formula & space group & case & theory & plasma energy of the free electrons [eV] \\
\hline
Ta2SiTe2 & R3m & - & r2SCAN+rVV10, from the optical spectrum & 2.17 \\
KIn$_{2}$Sn$_{2}$ & #139 & - & r2SCAN, from the optical spectrum & 4.36 \\
In$_{2}$MoS$_{2}$ & #160 & - & r2SCAN+rVV10, from the optical spectrum & 6.49 \\
SrCd2In & I4/mcm & wavelength: 532, thickness: 10 & r2SCAN, from the optical spectrum & 5.52 \\
PdTe$_{5}$ & #10 & - & r2SCAN, from the optical spectrum & 4.53 \\
BaCu$_{9}$P$_{2}$ & #139 & wavelength: 800, thickness: 10 & r2SCAN, from the optical spectrum & 4.89 \\
Mg2Pd & Pnma & wavelength: 633, thickness: 10 & PBE, from the optical spectrum & 6.37 \\
HfCuSi & Pnma & - & r2SCAN, from the optical spectrum & 3.34 \\
ZrReBe & #62 & - & r2SCAN, from the optical spectrum & 3.47 \\
PtGaAl & #129 & - & r2SCAN, from the optical spectrum & 7.60 \\
Pd$_{5}$CdSe & #123 & - & r2SCAN, from the optical spectrum & 3.16 \\
Li$_{6}$Al$_{2}$Sn & #164 & - & r2SCAN, from the optical spectrum & 3.87 \\
CaAg$_{2}$Si$_{2}$ & #139 & wavelength: 633, thickness: 10 & PBE, from the optical spectrum & 5.38 \\
Ta$_{3}$Ga$_{2}$ & #127 & - & r2SCAN+rVV10, from the optical spectrum & 3.93 \\
ZnAl$_{2}$Te & #123 & - & r2SCAN+rVV10, from the optical spectrum & 8.31 \\
Y3C & C2/m & wavelength: 633, thickness: 10 & r2SCAN+rVV10, from the optical spectrum & 2.16 \\